Crystal	Space group	System	Functional	Remark	Log10 of the vacancies per host atom needed to trap half of the C (100 °C)	Log10 of the vacancies per host atom needed to trap half of the C (400 °C)	Log10 of the vacancies per host atom needed to trap half of the C (800 °C)
cubic RuTi	Pm3̄m, #221	V_Ru–C complex	r2SCAN+rVV10 on rescaled r2SCAN geometries	not checked against measurements	-15.0	-8.6	-5.6